Computed values

NbPSe (Immm), (100)-oriented surface, 3.4 Å film by PBE (remark: doubtful: it includes the strain energy of another functional's geometry) → surface energy 0.77 J/m²
Sc3InN4 (C2/m), (010)-oriented surface, 4.8 Å film by PBEsol → surface energy 2.79 J/m²
Pb2SnTiO6 (I4/m), (100)-oriented surface, 5.7 Å film by SevenNet-l3i5 (machine-learned potential) → surface energy 0.34 J/m²
ferroelectric orthorhombic HfO2, (100)-oriented surface, 5.2 Å film by vdW-DF-cx (remark: doubtful: it includes the strain energy of another functional's geometry) → surface energy 1.63 J/m²
HfTi2N3 (P-3m1), (10-10)-oriented surface, 10.6 Å film by MACE-MPA-0 (machine-learned potential) → surface energy 2.53 J/m²
xenotime-type LuPO4, (110)-oriented surface, 7.2 Å film by PBEsol → surface energy 1.01 J/m²
Heusler FeCo2Ge (Fm-3m), (110)-oriented surface, 4.0 Å film by PET-OMat-S (machine-learned potential) → surface energy 1.64 J/m²
HgZn3S4 (P3m1), (11-20)-oriented surface, 3.9 Å film by PBE+D3(BJ) (remark: doubtful: it includes the strain energy of another functional's geometry) → surface energy 0.45 J/m²